Calculated properties

- half-Heusler PdLuSb: r²SCAN magnetic moment per atom 0.00 Bohr magnetons per atom
- MnGe2Se4 (Pnma): HSE theoretical direct gap Eg^dir 1.62 eV, theoretical band gap including spin-orbit coupling 1.46 eV
- NiFe₇ (Im-3m): phonons alone in PBEsol, with the spins held in order, at 300 K electron MFP for e-ph scattering ℓe-ph(300 K) 13.0 nm, ρph(300 K) 8.55 uOhm cm
- SnHfO₄ (Cmmm): HSE lattice thermal conductivity along the most conductive direction at 300 K from the Boltzmann transport equation with HSE06 47.83 W/(m K)
- Hf2RuAl3 (P63/mmc), (10-10) surface: r²SCAN E_surf 1.83 J m⁻²
- In₂As₂Te₅ (P-3m1): r²SCAN+rVV10 calculated density 6.48 g/cc, energy above the lowest-energy combination of other phases 98 meV per atom, cohesive energy 2.78 eV/atom, N(EF) 0.37 per eV per atom
- GdCa₃Te₄ (R-3m): r²SCAN magnetic moment per atom 0.00 Bohr magnetons per atom
- GaP: a photodiode's simulation (drift-diffusion, with HSE06's gap and carriers and r²SCAN+rVV10's spectrum) bandwidth-efficiency product (BEP) 0.00 GHz
- Zr2Ir3In2 (R3m), (01-18) surface: r²SCAN E_surf 1.65 J m⁻²
- HfCa₆O₈ (Fm-3m): Boltzmann equation in r²SCAN proportion of the phonon thermal conductivity due to interband tunnelling at 300 K in r2SCAN 4.75 %, r2SCAN Boltzmann-transport lattice thermal conductivity anisotropy (highest/lowest direction) at 300 K 1.00, lowest principal lattice thermal conductivity at 300 K from the phonon Boltzmann equation with r2SCAN force constants 7.53 W/(m K), mean fractional phonon linewidth ⟨Γ/ω⟩ at T = 300 K from r²SCAN 1.8 %, isotropic average of the lattice thermal conductivity tensor at 300 K (Boltzmann transport, r2SCAN meta-GGA) 7.53 W/(m K)
- ZnSr₃O₄ (R-3c): Boltzmann equation in r²SCAN fractional contribution of intermode tunnelling to κph at T = 300 K from the phonon Boltzmann equation in r2SCAN 17.41 %, r2SCAN Boltzmann-transport lattice thermal conductivity anisotropy (highest/lowest direction) at 300 K 1.07, r2SCAN phonon thermal conductivity κph in the direction of poorest heat conduction at 300 K 2.85 W/(m K), mean fractional phonon linewidth at T = 300 K from r²SCAN Boltzmann transport calculations 3.66 %, isotropic average of the lattice thermal conductivity tensor at 300 K (Boltzmann transport, r2SCAN meta-GGA) 2.92 W/(m K)
- HgMgTe₂ (I-42d): a fit to the RPA's screening (on r²SCAN's bands) inverse screening length 1.10 Å⁻¹
- Sn₂Ru (I4/mcm): GGA-PBEsol magnetic moment per atom 0.00 Bohr magnetons per atom
- Ag₄Sr₂Ba (Immm): r²SCAN with the coupling to phonons Sommerfeld coefficient γ (r2SCAN, SOC-corrected where applicable) 10.18 mJ/(mol K²)
- AlTi2O5 (Cmcm): HSE theoretical direct gap Eg^dir 1.62 eV, calculated density 3.87 g/cc, energy above the lowest-energy combination of other phases 27 meV per atom
- ZnNiY₂Si₂ (Pmm2): phonons alone in r²SCAN, at 300 K electron mean free path λ at 300 K (r2SCAN, with any SOC correction) 5.9 nm, ρph(300 K) 30.31 uOhm cm